When an In atom (bonded to 6 O; to 5 O without the defect; 2.87 Å from the defect) at interstitial H (charge -1; as a hydroxyl; nearest metals Ga at 2.5 Å, Zn at 2.6 Å, Zn at 2.7 Å, In at 2.7 Å and Zn at 2.8 Å) in a-InGaZnO4 (cooling rate 270 K/ps) is calculated with HSE06 on r2SCAN geometries (remark: such values missed their lab check, which had only other elements; a learned potential made the glass; it may ionize in a larger cell; metals trap two of the electrons, and in HSE06 such forms are almost never as stable as charge +1; includes a lasting rearrangement of the glass), the indium-115 quadrupolar coupling C_Q is 281 MHz.